DFT results

third transition state (TS3) on the pathway in which HF2⁻ attacks Si(GeH3)(SiH3)(OH)-GeH3 (a cluster representing SiGe) in water and cleaves its Si–Ge bond, 3 further explicit waters, etchant at 1 mol/L, associative path; at this point: H transfer | ωB97M-V/SMD//B3LYP-D4 | intrinsic atomic orbital charge on the central Si: 1.13 e | intrinsic atomic orbital charge on the leaving Ge: -0.11 e
third transition state in the aqueous cleavage of the Si-Si bond of Si(OH)3-SiF3 (a cluster model of silicon) by HF, 3 further explicit waters, etchant at 1 mol/L, associative path; at this point: H transfer | ωB97M-V/SMD//B3LYP-D4 | intrinsic atomic orbital charge on the central Si: 2.01 e | intrinsic atomic orbital charge on the leaving Si: 1.30 e
intermediate 2 for HF2⁻/NH4⁺ cleavage of the Si–Ge bond in SiH2(OH)–GeH3, a cluster model of SiGe, in water, 3 further explicit waters, etchant at 1 mol/L, its parts already together, associative path; at this point: with the bond broken and a new group on the center | ωB97M-V/SMD//B3LYP-D4 | intrinsic atomic orbital charge on the central Si: 1.44 e | intrinsic atomic orbital charge on the leaving Ge: -0.34 e | Si-F Wiberg bond order (new bond): 0.59
third transition state in the aqueous cleavage of the Si-Si bond of SiHF-Si on an edge of a ten-atom cage cut from silicon and capped with H, as on a (100) face (a cluster model of silicon) by OH⁻ with N(CH3)4⁺, 3 further explicit waters, etchant at 1 mol/L, its parts already together, associative path; at this point: H transfer | ωB97M-V/SMD//B3LYP-D4 | intrinsic atomic orbital charge on the central Si: 1.28 e | intrinsic atomic orbital charge on the leaving Si: -0.21 e
third transition state (TS3) on the pathway in which NH2O⁻ attacks SiH(GeH3)(OH)-GeH3 (a cluster representing SiGe) in water and cleaves its Si–Ge bond, 3 further explicit waters, etchant at 1 mol/L, associative path; at this point: H transfer | ωB97M-V/SMD//B3LYP-D4 | intrinsic atomic orbital charge on the central Si: 1.24 e | intrinsic atomic orbital charge on the leaving Ge: -0.10 e
second intermediate in the aqueous cleavage of the Si-Si bond of SiH(OH)2-SiH3 (a cluster model of silicon) by OH⁻ with N(CH3)4⁺, 3 further explicit waters, etchant at 1 mol/L, its parts already together, associative path; at this point: with the bond broken and a new group on the center | ωB97M-V/SMD//B3LYP-D4 | intrinsic atomic orbital charge on the central Si: 1.66 e | intrinsic atomic orbital charge on the leaving Si: -0.29 e
Int2 of Si-Ge bond breaking in Si(GeH3)2(OH)-GeH3 by HF/H3O⁺ in aqueous solution (cluster model of SiGe), 3 further explicit waters, etchant at 1 mol/L, its parts already together, associative path; at this point: with the bond broken and a new group on the center | ωB97M-V/SMD//B3LYP-D4 | intrinsic atomic orbital charge on the central Si: 1.12 e | intrinsic atomic orbital charge on the leaving Ge: -0.30 e | Si-F Wiberg bond order (new bond): 0.56
the fourth transition state in the aqueous cleavage of the Si-As bond of SiF3-AsH2 (a cluster model of arsenic-doped silicon) by OH⁻, 3 further explicit waters, etchant at 1 mol/L, associative path; at this point: H transfer | ωB97M-V/SMD//B3LYP-D4 | intrinsic atomic orbital charge on the central Si: 2.05 e | intrinsic atomic orbital charge on the leaving As: -0.55 e
third transition state in the aqueous cleavage of the Si-Si bond of Si(OH)2-Si on an edge of a ten-atom cage cut from silicon and capped with H, as on a (100) face (a cluster model of silicon) by HF2⁻ with NH4⁺, 3 further explicit waters, etchant at 1 mol/L, its parts already together, associative path; at this point: 3 H transfers | ωB97M-V/SMD//B3LYP-D4 | intrinsic atomic orbital charge on the central Si: 1.61 e | intrinsic atomic orbital charge on the leaving Si: -0.23 e
the second intermediate in the aqueous cleavage of the Si-Si bond of SiH(SiH3)2-SiH3 (a cluster model of silicon) by OH⁻, 6 further explicit waters, etchant at 1 mol/L, associative path; at this point: with the bond broken and a new group on the center | ωB97M-V/SMD//B3LYP-D4 | intrinsic atomic orbital charge on the central Si: 0.66 e | intrinsic atomic orbital charge on the leaving Si: -0.20 e | Si-O Wiberg bond order (new bond): 0.74
intermediate II of the aqueous-phase, H3PO4-assisted hydrolysis of Si–Ge in SiH(OH)2–GeH3 (SiGe cluster), 3 further explicit waters, etchant at 1 mol/L, associative path; at this point: with the bond broken and a new group on the center | ωB97M-V/SMD//B3LYP-D4 | intrinsic atomic orbital charge on the central Si: 1.70 e | intrinsic atomic orbital charge on the leaving Ge: -0.33 e
third transition state in the aqueous cleavage of the Si-Si bond of Si(OH)3-Si(SiH3)3 (a cluster model of silicon) by water, 3 further explicit waters, in pure water, associative path; at this point: 2 H transfers | ωB97M-V/SMD//B3LYP-D4 | intrinsic atomic orbital charge on the central Si: 1.94 e | intrinsic atomic orbital charge on the leaving Si: -0.38 e